DFT results

Fe3Co4Ni5 (space group P2/m), Cu substituting for Ni (site 1 of 3), 1 in 10 by r²SCAN -> lattice constant a 4.964 Å, lattice constant b 3.557 Å, lattice constant c 7.764 Å, mean distance from the doped site to its 12 nearest neighbours 2.502 Å, change in volume per atom 0.458 %
Mg$_2$TiIr$_5$B$_2$ (space group P4/mbm), N$_{\mathrm{B}}$, 1 in 8 by PBEsol -> substitution energy 3.4 eV
MgCu2SiSe4 (space group Pmn21), Sb substituting for Se (site 1 of 3), 1 in 16 by r2SCAN+rVV10 -> net spin moment of the cell 0.929 μB, largest spin moment on one atom 0.156 μB
Ba2LaAg6 (space group P6/mmm), (10-10) surface, 7.2 Å film by HSE12s -> work function 2.8 eV
NaLiPo (space group P4/nmm), Sb$_{\mathrm{Po}}$, 1 in 8 by PBEsol -> substitution energy 1.6 eV
Fr$_2$HCl (space group R-3m), V$_{\mathrm{Cl}}^{0}$, 28-atom cell by r²SCAN -> mean outward shift of the defect site's first shell of neighbours 0.019 Å, largest shift of a host atom 0.022 Å
HfFeIr$_2$CoNiGa$_2$ (space group I2$_1$2$_1$2$_1$) by PBEsol -> computed band gap 0.0 eV
La$_4$LuScO$_9$ (space group Cm), P$_{\mathrm{O}}$ (site 1 of 9), 1 in 18 by HSE06 -> substitution energy 5.2 eV
HoAu$_2$(001) surface (space group I4/mmm), 4.5 Å film by PBEsol+U (remark: doubtful: it includes the strain energy of another functional's geometry) -> surface energy 1.3 J/m²
ZrIn$_2$Ga (space group I4/mmm) by PBEsol -> density of states within about 0.2 eV of the Fermi level 0.299 states/eV per atom, mean Fermi velocity 7.256 10⁵ m/s, shear modulus (Hill average) 63.56 GPa, Young's modulus (Hill average) 156.1 GPa, elastic constant C11 162.2 GPa, elastic constant C12 90.17 GPa
ZnSnF$_6$ (space group R-3), In$_{\mathrm{Sn}}$, 1 in 4 by r²SCAN -> lattice constant a 5.141 Å, lattice constant c 13.92 Å, mean distance from the doped site to its 6 nearest neighbours 2.071 Å, change in volume per atom -0.031 %
KLiCrO$_4$(100) surface (space group I-4), 8.3 Å film by PBEsol -> surface energy 0.2 J/m²
RuPb$_2$ (space group I4/mcm) by SevenNet-l3i5 (machine-learned potential) -> elastic constant C44 13.60 GPa, highest zone-centre vibration of the computed cell 161.8 cm⁻¹, Poisson's ratio (Hill average) 0.407, longitudinal speed of sound in a polycrystal 2.893 km/s, transverse speed of sound in a polycrystal 1.143 km/s, elastic Debye temperature 136.3 K
CoNiAl (space group I4$_1$md) by PBEsol -> formation energy -0.3 eV per atom
Cr$_2$MoCo$_5$ (space group Cmmm) by optB88-vdW (remark: doubtful: it includes the strain energy of another functional's geometry) -> formation energy 0.1 eV per atom
La$_6$AsP$_2$Te$_3$ (space group P-1) by PBEsol -> density of states within about 0.4 eV of the Fermi level 0.413 states/eV per atom